Simulation summary

Task: estimate the LDA on r2SCAN+rVV10 geometries result for a free-standing (110) film of 4 cation layers cut from rutile (P42/mnm) TiO2 (2×1 cell, with 2 HCl taken up on each face per 38 Å² cell) (remark: not checked against measurements; these methods wrongly put other TiO2 phases below rutile).
Answer: energy with respect to bulk rutile (P42/mnm) and gas-phase HCl at 0 K -92.0 meV per cation